Computed values

Formula	System	Method	Remark	Mean electron mass [m_e]
CdSn3O4 (cadmium tin oxide)	two-dimensional structure, uniaxial strain of +1% in the sheet plane, transverse to the shortest primitive vector	LDA	doubtful	2.29